Compound, Space group, Method, Static k value
Zn4Te3Se, P-43m, r2SCAN and r2SCAN+rVV10, 10
Y3CuGeSe7, P63, r2SCAN, 16
Ag₃PdF₆, "P2₁/c, monoclinic", r2SCAN and HSE06, 8
Na4SnO3, Cc, r2SCAN, 8
α-magnesium dichloride, -, r2SCAN and r2SCAN+rVV10, 5
Li4(OH)3Cl, P21/m, r2SCAN, 5
MgNi₂F₆, "P-31m, trigonal", r2SCAN+U and HSE06, 5
Na₂Mn(SO₄)₂, "C2/c, monoclinic", r2SCAN+U and HSE06, 8
TiSi2-type RuAl₂, -, r2SCAN, 43
SrFeIrO₅, "P-1, triclinic", PBEsol+U, 22
SrAg2SnSeS3, P1, r2SCAN and r2SCAN+rVV10, 14
SrCaTi₂Ge₂O₁₀, "P2₁, monoclinic", r2SCAN, 28
Cs2SeCl6, Fm-3m, r2SCAN and r2SCAN+rVV10, 6
Mg₂FeO₄, "Cmmm, orthorhombic", r2SCAN+U and HSE06, 9
HfSnS₄, "P2/m, monoclinic", r2SCAN and r2SCAN+rVV10, 24
Sn₃(PO₄)F₃, "R3, rhombohedral", r2SCAN, 16